Ru2RhNiAl4 in Pmm2, -3% uniaxial strain along [100], other dimensions held by vdW-DF2 → E_strain 12.21 meV atom⁻¹, uniaxial tensile stress (negative in compression) -9.269 GPa